Within r2SCAN, the ordered Hg₀.₅Cd₀.₅O (01-12) surface [R-3m, rhombohedral] (top layer O, then HgCd) is found to have a perpendicular relaxation of the outermost oxygen atoms away from the slab's central plane of -0.12 Å.

The (100) surface of Re-Al compound ReAl₁₂ [Im-3, cubic] (top layer 4 Al, then ReAl₄) was studied in r2SCAN, where its perpendicular relaxation of the outermost aluminum atoms away from the slab's central plane equals -0.16 Å.

Within r2SCAN, the (10-12) surface of scandium aluminum carbide ScAl₃C₃ [P6₃/mmc, hexagonal] (top layer a half-occupied layer of C, then Al) is found to have a perpendicular relaxation of the outermost carbon atoms away from the slab's central plane of -0.40 Å.

the GaTi₂C MAX phase (10-11) surface (top layer a half-occupied layer of C, then Ga) was studied in r2SCAN, where its perpendicular relaxation of the outermost carbon atoms away from the slab's central plane equals -0.27 Å.